Calculated properties

crystal & symmetry & method & elastic constant C24 [GPa] & elastic constant C25 [GPa] & elastic constant C26 [GPa] & elastic constant C34 [GPa] & elastic constant C35 [GPa] & elastic constant C36 [GPa] \\
\hline
triclinic Ni₂RuSe₄ & P1̄ & DFT (r2SCAN) & 21.4 & -5.4 & 3.4 & -10.2 & -16.1 & -1.5 \\